With HSE06, we obtain for a two-dimensional crystal of Bi2STe2 a computed energy gap of 1.53 eV.

Calculations on N_{O} (site 2 of 4) in Hf2O9Sr3Ta (space group P4/mmm) (substitution level 1/18) with r2SCAN yield a unit cell dimension a of 4.080 angstrom, a cell length c of 12.30 angstrom, an avg. dopant–NN distance (2 neighbors) of 1.993 angstrom and a ΔV_atom/V_atom of 0.247 %.

With r2SCAN, we obtain for Ga substituting for Al (next to 8 Al, 2 Ti and 2 W) in TiWAl6 (space group C2/m) (1 in 18) a unit cell dimension a of 9.216 angstrom, a cell length b of 3.775 angstrom, a cell length c of 7.621 angstrom, an avg. dopant–NN distance (12 neighbors) of 2.783 angstrom and a ΔV_atom/V_atom of -0.004 %.

Experiment gives CaCuO2 (P4/mmm) a = 3.85, c = 3.16 Å (tetragonal). Calculations on infinite-layer CaCuO2 with PBE yield a unit cell dimension a of 3.877 angstrom and a cell length c of 3.201 angstrom.